DFT results

According to r2SCAN, at 300 K with vibrations, CuLiSi2B12 [Pc, No. 7] has a r2SCAN volume at room temperature including vibrational effects of 8.97 Å3/atom.

At the r²SCAN level, PtNi8Sc3 [R3m, No. 160] shows a formation energy of -0.49 eV per atom.

At the r²SCAN level, Ir2PbO6 [P-31m, No. 162] shows a highest magnetic moment on any atom of 0.43 Bohr magnetons, a spontaneous magnetization of 0.19 T, an absolute value of the spin polarization at E_F of 67 % and a lowest energy among non-FM spin configurations, referenced to FM of 5 meV per magnetic atom.

According to r²SCAN, Sc5AgHg2 [I4/mcm] has a formation energy of -0.31 eV per atom.